Task: estimate the r2SCAN+U result for Mn₂CrP₃O₁₂ (C2/c).
Answer: 2p orbital population per O atom (occupied states) 5.1 and band center ε_2p − E_VBM of occupied O states -3.94 eV

Q: What does r2SCAN+rVV10 give for Sr2PaScAs4 (P2/m)?
A: The 4p orbital population per As atom (occupied states) is 4.1 and the band center ε_4p − E_VBM of occupied As states is -1.67 eV.

Task: estimate the r2SCAN+U result for VNiRbO₄ (R-3).
Answer: 4p orbital population per Rb atom (occupied states) 6.0, band center ε_4p − E_VBM of occupied Rb states -9.29 eV, 3d orbital population per Ni atom (occupied states) 8.2, band center ε_3d − E_VBM of occupied Ni states -2.41 eV, 3d orbital population per V atom (occupied states) 2.9 and band center ε_3d − E_VBM of occupied V states -3.26 eV

Q: What does r2SCAN+rVV10 give for Ba3NbAs4 (Pnma)?
A: The 4p orbital population per As atom (occupied states) is 4.2 and the occupied As 4p band center relative to the Fermi level is -2.15 eV.

Q: What does r2SCAN give for SnPd₄Mn₃ (I4/mmm)?
A: The 5p orbital population per Sn atom (occupied states) is 3.0 and the occupied Sn 5p band center relative to the Fermi level is -3.95 eV.

Task: estimate the r2SCAN result for AuAgScCa (P4mm).
Answer: 3d orbital population per Sc atom (occupied states) 1.9, occupied Sc 3d band center relative to the Fermi level -2.10 eV, 4d orbital population per Ag atom (occupied states) 9.8, occupied Ag 4d band center relative to the Fermi level -5.15 eV, 5d orbital population per Au atom (occupied states) 9.7 and occupied Au 5d band center relative to the Fermi level -5.07 eV

Q: What does r2SCAN give for ZrCo4B4 (P42/n)?
A: The 4d orbital population per Zr atom (occupied states) is 2.9, the occupied Zr 4d band center relative to the Fermi level is -3.34 eV, the 3d orbital population per Co atom (occupied states) is 7.8, the occupied Co 3d band center relative to the Fermi level is -2.62 eV, the 2p orbital population per B atom (occupied states) is 2.7 and the occupied B 2p band center relative to the Fermi level is -4.86 eV.

Q: What does r2SCAN+rVV10 give for ZrH₂I₆ (C2/c)?
A: The 4d orbital population per Zr atom (occupied states) is 2.7, the 1s orbital population per H atom (occupied states) is 0.6, the band center ε_1s − E_VBM of occupied H states is -4.56 eV, the 5p orbital population per I atom (occupied states) is 5.2 and the band center ε_5p − E_VBM of occupied I states is -1.68 eV.

Q: What does r2SCAN give for SnTiZrC (P6₃mc)?
A: The 4d orbital population per Zr atom (occupied states) is 3.0, the occupied Zr 4d band center relative to the Fermi level is -2.89 eV, the 3d orbital population per Ti atom (occupied states) is 2.8, the occupied Ti 3d band center relative to the Fermi level is -2.52 eV, the 5s orbital population per Sn atom (occupied states) is 1.5 and the occupied Sn 5s band center relative to the Fermi level is -7.70 eV.

Task: estimate the r2SCAN result for GaZr₂ (P-62m).
Answer: 4d orbital population per Zr atom (occupied states) 3.0, occupied Zr 4d band center relative to the Fermi level -1.25 eV, 4s orbital population per Ga atom (occupied states) 1.2, occupied Ga 4s band center relative to the Fermi level -6.38 eV, 4p orbital population per Ga atom (occupied states) 2.5 and occupied Ga 4p band center relative to the Fermi level -1.80 eV

Q: What does r2SCAN+rVV10 give for InRbP₂Se₇ (C2)?
A: The 4p orbital population per Rb atom (occupied states) is 6.0, the band center ε_4p − E_VBM of occupied Rb states is -10.64 eV, the 5s orbital population per In atom (occupied states) is 1.0, the band center ε_5s − E_VBM of occupied In states is -5.83 eV, the 5p orbital population per In atom (occupied states) is 1.6 and the 3p orbital population per P atom (occupied states) is 3.0.

Task: estimate the r2SCAN result for Ca₄Sr₂Ba₅ (C2/m).
Answer: 5p orbital population per Ba atom (occupied states) 6.0 and occupied Ba 5p band center relative to the Fermi level -14.69 eV